hydroxylated α-Al2O3(0001) surface with 15.3 bridging OH groups per nm², surface O atom (bonded to 2 Al, and to Hf of the adsorbate; accepting an H bond from O; level with the adsorbate-free surface's top heavy atom) beside the adsorbed product of the step O-H* + HfI4 → O-HfI3* + HI, coverage 0.73 per nm² by r²SCAN+rVV10 (remark: the product may have lower forms) -> shortest bond length O-Al 1.83 Å, longest bond length O-Al 1.95 Å, bond length O-Hf (to the adsorbate) 1.95 Å, hydrogen-bond length from H to its acceptor (accepted from O) 2.23 Å